DFT results

compound	space group	theory	density of states within about 0.4 eV of the Fermi energy [states/eV per atom]
AlIn$_6$N$_5$Sb$_2$	R3m	AM05	0.197
Sn2GeC5	Imm2	DFT-r2SCAN	0.247